First-principles data

PET-OMat-S (machine-learned potential) predicts that W3Nb2Ta (P1, triclinic) has an energy of formation of -0.05 eV per atom.
DFT (LDA) predicts that PbAl2Mn2Ge (P4mm, tetragonal) has an energy of formation of 0.05 eV per atom.
DFT (PBE) gives Hf2BiNaO6 (P4mm, tetragonal) an energy of formation of -2.57 eV per atom.
DFT (LDA) gives Sc3B5N8 (P3m1, trigonal) (remark: doubtful: it includes the strain energy of another functional's geometry) an energy of formation of -0.79 eV per atom.
MACE-MPA-0 (machine-learned potential) gives MgLa2TiO6 (P4/mmm) an energy of formation of -3.32 eV per atom.
PET-OMAD-S (machine-learned potential) predicts that ordered Ta0.5Nb0.5C (P-6m2, hexagonal) has an energy of formation of -0.44 eV per atom.
DFT (LDA) gives Pt2HfSe6 (P-3m1, trigonal) (remark: doubtful: it includes the strain energy of another functional's geometry) an energy of formation of -0.71 eV per atom.
PBE+D3(BJ) predicts that 1T-NbSe2 has an energy of formation of -0.83 eV per atom.
PET-MAD-S 1.6 (machine-learned potential) predicts that ordered InAs0.5Sb0.5 (P3m1, trigonal) has an energy of formation of -0.28 eV per atom.
DFT (PBEsol) predicts that ordered GaP0.5Sb0.5 (P3m1, trigonal) (remark: doubtful: it includes the strain energy of another functional's geometry) has an energy of formation of -0.17 eV per atom.
When CrSi2 (C40, P6222) is measured, the formation enthalpy is -100.4 kJ/mol (298 K). AM05 gives CrSi2 (I4/mmm, tetragonal) (remark: doubtful: it includes the strain energy of another functional's geometry) an energy of formation of -0.53 eV per atom.
DFT (PBE) gives WTeCrO9 (P3m1, trigonal) an energy of formation of -1.33 eV per atom.